Calculated properties

formula	symmetry	system	functional	remark	result
LaAgTa2O7	I-4m2	uniaxial strain ε = -1% along [110]	PBEsol	-	hole mass (harmonic mean over directions) 2.036 m_e; energy relative to the unstrained cell 0.728 meV/atom; uniaxial stress, positive in tension -1.629 GPa
titanium orthosilicate	P63	fixed GeSiO4 cell	PBEsol	-	hole mass (harmonic mean over directions) 2.132 m_e
Au8O3S	P-42m	+1.6% biaxial strain parallel to (001)	PBEsol	-	hole mass (harmonic mean over directions) 0.268 m_e; energy relative to the unstrained cell 0.463 meV/atom; mean in-plane stress, positive in tension 0.260 GPa
Ge2Si	Imma	[001], [100] shear strain component = +2.25%	LDA	doubtful: the gap is so narrow that the bands may be inverted	hole mass (harmonic mean over directions) 0.102 m_e